Simulation summary

At the r2SCAN+SOC level, As1 Pd1 Rh1 in No. 129 shows a density of states within about 0.2 eV of the Fermi level of 0.142 states/eV per atom.
At the r²SCAN level, Mn1 O3 Sr2 in No. 71 (-0.5% [010] uniaxial strain) shows a density of states within about 0.2 eV of the Fermi level of 0.107 states/eV per atom, a spin polarisation near the Fermi level of 5.35 %, a largest spin moment on one atom of 3.201 μB, an energy relative to the unstrained cell of 0.283 meV/atom and a uniaxial stress, positive in tension of -1.051 GPa.
According to GGA-PBEsol, In1 Mg1 Zr2 in No. 47 (constrained to the Zr2ZnIn lattice) has a density of states within about 0.2 eV of the Fermi level of 0.772 states/eV per atom, a mean Fermi velocity of 3.145 10⁵ m/s, a Drude plasma energy (mean over directions) of 3.952 eV and a resistivity times mean free path, ρλ (mean over directions) of 13.53 10⁻¹⁶ Ω m².
According to GGA-PBEsol, Pd3PtGe4 in Pm has a density of states within about 0.2 eV of the Fermi level of 0.259 states/eV per atom, a shear modulus (Hill average) of 57.78 GPa, a Young's modulus (Hill average) of 153.6 GPa, a Poisson's ratio (Hill average) of 0.329, a longitudinal speed of sound in a polycrystal of 4.651 km/s and a transverse speed of sound in a polycrystal of 2.346 km/s.
At the GGA-PBEsol level, Cu2 Hg1 Pb1 S2 Se2 in No. 42 shows a density of states within about 0.2 eV of the Fermi level of 0.303 states/eV per atom, a shear modulus (Hill average) of 18.15 GPa, a Young's modulus (Hill average) of 49.71 GPa, a Poisson's ratio (Hill average) of 0.369, a longitudinal speed of sound in a polycrystal of 3.599 km/s and a transverse speed of sound in a polycrystal of 1.638 km/s.
According to mBEEF, SnTaF6 in Fm-3m has a density of states within about 0.2 eV of the Fermi level of 1.601 states/eV per atom.
According to rVV10, S3 Se1 Sn1 Ti1 in No. 6 (pressurized to 8 GPa) has a density of states within about 0.2 eV of the Fermi level of 0.244 states/eV per atom.
According to PBEsol+SOC, Hf1 Ir1 Ni1 Rh1 in No. 47 has a density of states within about 0.2 eV of the Fermi level of 0.895 states/eV per atom.
According to HSE, Ag1 Cd1 Ta1 in No. 129 has a density of states within about 0.2 eV of the Fermi level of 0.502 states/eV per atom.
At the vdW-DF3-opt2 level, Hf1 Se2 Te2 Zr1 in No. 156 shows a density of states within about 0.2 eV of the Fermi level of 0.207 states/eV per atom.
According to HSE, IrPtAl2 in Pmmm has a density of states within about 0.2 eV of the Fermi level of 0.210 states/eV per atom and a mean Fermi velocity of 9.745 10⁵ m/s.
According to HSE, Rh1 V1 in No. 65 (-0.8% [001] uniaxial strain) has a density of states within about 0.2 eV of the Fermi level of 0.243 states/eV per atom, a mean Fermi velocity of 4.833 10⁵ m/s, an energy relative to the unstrained cell of 0.942 meV/atom and a uniaxial stress, positive in tension of -2.554 GPa.